{"formula": "Zr(NMe2)4 adsorbed on fluorinated anatase TiO2(101), with 5.2 terminal F and 5.2 bridging F per nm²", "case": "coverage 0.86 × 10¹⁴ cm⁻², molecular state", "xc": "r2SCAN+rVV10", "remark": "the gap nearly closes, so it's sensitive to the cell and method; at best metastable, as a reacted form is lower in r2SCAN+rVV10", "dispersion component of the adsorption energy from the nonlocal correlation functional [eV]": -0.69}